First-principles data

Calculations on an isolated Sb adatom on Nb(110) with r2SCAN+rVV10 yield a nearest Nb neighbor distance at the minimum-energy binding site of 2.75 Å, a vertical distance above the outermost atom of the clean surface, at the minimum-energy site of 2.12 Å, a Bader charge at the most stable site of -0.74 e and a size of the adatom's Hirshfeld spin moment at its lowest-energy binding site of 0.00 μB.